{"formula": "ordered Cd₀.₂₅Zn₀.₇₅Te", "sg": "P4̄m2", "case": "(001)-plane biaxial strain: -0.8%", "xc": "DFT-PBEsol", "strain energy [meV/atom]": 0.698, "average in-plane stress (tensile positive) [GPa]": -0.480}
{"formula": "CaS₃", "sg": "Aea2", "case": "(001)-plane biaxial strain: -2.25%", "xc": "r²SCAN+D3(BJ)-ATM", "strain energy [meV/atom]": 5.234, "average in-plane stress (tensile positive) [GPa]": -1.686}
{"formula": "ordered Sn₀.₂₅Si₀.₇₅", "sg": "P4̄m2", "case": "-3% [100] uniaxial strain", "xc": "DFT (LDA)", "strain energy [meV/atom]": 8.302, "uniaxial stress σ (positive in tension) [GPa]": -3.637}
{"formula": "Al₂O₃", "sg": "R3m", "case": "ε_biax = +3% in the (0001) plane, all other strains zero", "xc": "PET-MAD-S 1.6 (machine-learned potential)", "strain energy [meV/atom]": 29.33, "average in-plane stress (tensile positive) [GPa]": 16.14}
{"formula": "In", "sg": "I4/mmm", "case": "+3% biaxial strain in the (100) plane, other dimensions held", "xc": "r²SCAN+SOC", "remark": "doubtful", "strain energy [meV/atom]": 13.04}
{"formula": "ZrW₂S₅Se", "sg": "Cm", "case": "ε_biax = +2.25% in the (001) plane, all other strains zero", "xc": "rVV10", "strain energy [meV/atom]": 7.897, "average in-plane stress (tensile positive) [GPa]": 2.527}
{"formula": "MgS₂", "sg": "Pa3̄", "case": "(001)-plane biaxial strain: +1%", "xc": "DFT-PBEsol", "strain energy [meV/atom]": 1.516, "average in-plane stress (tensile positive) [GPa]": 1.307}
{"formula": "AlSb", "sg": "P6₃/mmc", "case": "(0001)-plane biaxial strain: +1%", "xc": "HSEsol", "remark": "doubtful", "strain energy [meV/atom]": 1.905}
{"formula": "SrLaPSe", "sg": "R3m", "case": "ε_biax = +1.6% in the (0001) plane, all other strains zero", "xc": "DFT-PBEsol", "strain energy [meV/atom]": 6.031, "average in-plane stress (tensile positive) [GPa]": 2.060}
{"formula": "Ca₃PBr₃", "sg": "Pm3̄m", "case": "-0.5% [001] uniaxial strain", "xc": "DFT (LDA)", "strain energy [meV/atom]": 0.225, "uniaxial stress σ (positive in tension) [GPa]": -0.547}
{"formula": "ScVO₄", "sg": "P2/c", "case": "under uniaxial strain of -2.4% in the [010] direction, other dimensions fixed", "xc": "DFT-r2SCAN", "strain energy [meV/atom]": 3.648, "uniaxial stress σ (positive in tension) [GPa]": -5.024}
{"formula": "Sn₂Si₇C", "sg": "R3m", "case": "(0001)-plane biaxial strain: +0.75%", "xc": "GFN1-xTB (tight binding)", "strain energy [meV/atom]": 1.094, "average in-plane stress (tensile positive) [GPa]": 1.180}